Q: What does r2SCAN on r2SCAN+rVV10 geometries give for an unsupported 6-cation-layer HfO2 (100) slab cleaved from the centrosymmetric orthorhombic Pbcn phase (4.9 × 5.7 × 5.2 Å cell setting, -1.5% equibiaxial strain, adsorbate-free) (remark: not checked against measurements; it may have no barrier to the lower form; only metastable)?
A: The surface energy (mean of both faces, relative to the equally strained crystal) is 2.2 J/m2, the excess energy over the strain-free bulk monoclinic polymorph (P21/c) is 781.2 meV per cation and the absolute difference in E_vac between the top and bottom surfaces is 0.00 eV.

Q: What does r2SCAN+rVV10 give for a t-Hf0.5Zr0.5O2 (001) slab in vacuum (P42/nmc, 2 cation layers) (3.6 x 3.6 x 5.2 Å reference cell for hkl, interleaved Hf and Zr planes, top and bottom surfaces each with 2 H2O adsorbed per 26 Å² cell) (remark: this method missed its lab check; it may have no barrier to the lower form; only metastable)?
A: The surface energy (mean of both faces, relative to the crystal and free H2O at 0 K) is 0.0 J/m2.

Q: What does LDA on r2SCAN+rVV10 geometries give for an isolated slab with 6 metal-atom layers built from bulk antipolar Pbca ZrO2 in the (100) orientation (10.1 × 5.3 × 5.1 Å cell setting, -3% equibiaxial strain, adsorbate-free) (remark: not checked against measurements; it may have no barrier to the lower form; only metastable)?
A: The surface energy (mean of both faces, relative to the equally strained crystal) is 2.2 J/m2, the excess energy over the strain-free bulk monoclinic polymorph (P21/c) is 628.0 meV per cation and the absolute difference in E_vac between the top and bottom surfaces is 0.03 eV.

Q: What does PBEsol on r2SCAN+rVV10 geometries give for an isolated slab of 6 cation layers cut parallel to the (001) plane of β-Ga2O3 (space group C2/m) (indexed on a 12.2 × 3.0 × 5.8 Å cell, 2×1 supercell, 2 O per face replaced by NH, per 37 Å² cell) (remark: not checked against measurements)?
A: The surface energy (mean of both faces, relative to the crystal and free NH3 and H2O at 0 K) is 1.4 J/m2, the energy relative to the bulk β (C2/m) phase and free NH3 and H2O at 0 K is 276.1 meV per cation and the substitution energy relative to the clean slab, per O replaced by NH, with NH3 as reactant and H2O as by-product (negative if exothermic) is 0.009 eV.

Task: estimate the r2SCAN+rVV10 result for an unsupported ultrathin film of rutile-phase GeO2 (P42/mnm) consisting of 4 cation planes parallel to (110) (2×1 supercell, 2 HF adsorbed on each surface per 36 Å² cell) (remark: not checked against measurements).
Answer: surface energy (mean of both faces, relative to the crystal and free HF at 0 K) -0.2 J/m2, excess energy over bulk rutile (space group P42/mnm) and isolated HF at 0 K -48.8 meV per cation and mean HF uptake energy per molecule, relative to the adsorbate-free film (negative if downhill) -1.785 eV

Q: What does LDA on rescaled PBEsol geometries give for the (553) surface of Pt in Fm-3m (unreconstructed, vicinal to (111)) (remark: not checked against measurements)?
A: The surface energy is 2.1 J/m2.
In the lab, Pt (Fm-3m) shows a mean surface energy of 2.28 J/m² (solid at melting point).

Task: estimate the r2SCAN+rVV10 on rescaled PBEsol geometries result for cobalt(335) surface in Fm-3m (vicinal to (111), no surface reconstruction) (remark: not checked against measurements).
Answer: surface energy 3.0 J/m2
In experiments on Co (Fm-3m), the mean surface energy is 2.282 J/m² (high temperature, near melting point).

Task: estimate the r2SCAN+rVV10 result for c-CeO2(111) (fluorite, Fm-3m, free-standing slab, 5 cation layers) (HCl uptake: 3 per 51 Å² per face) (remark: not checked against measurements).
Answer: surface energy (mean of both faces, relative to the crystal and free HCl at 0 K) -0.1 J/m2, ΔE vs. bulk cubic (Fm-3m) fluorite plus isolated HCl at 0 K -36.4 meV per cation and mean HCl uptake energy per molecule, relative to the adsorbate-free film (negative if downhill) -1.241 eV

Task: estimate the DFT (PBEsol) result for nickel(111) surface in Fm-3m (reconstruction not included) (remark: not checked against measurements).
Answer: surface energy 2.3 J/m2
Experimentally, Ni (Fm-3m) has a mean surface energy of 2.28 J/m² (crystal-vapor).

Task: estimate the RPBE on rescaled PBEsol geometries result for the (223) surface of TiN in Fm-3m (unreconstructed, vicinal to Ti-ended (111), lowest-energy edge termination in PBEsol at midway chemical potentials, whose least coordinated atom is N with 3 neighbours, with 1.3 more N atoms per period than the crystal and its terraces would have) (remark: not checked against measurements).
Answer: surface energy (chemical potentials midway between the pure elements' limits) 2.8 J/m2